Fe2CoPd (space group P4/mmm) by PET-OMat-S (machine-learned potential) => bulk modulus 170 GPa
H2NiO2 (space group P-3m1) by vdW-DF-C09 => bulk modulus 87 GPa; vs expt.: bulk modulus = 88 GPa
GaInAsN (space group Pmm2) by PBEsol => bulk modulus 91 GPa
LiLaIn6 (space group P4/mmm) by PBEsol => bulk modulus 50 GPa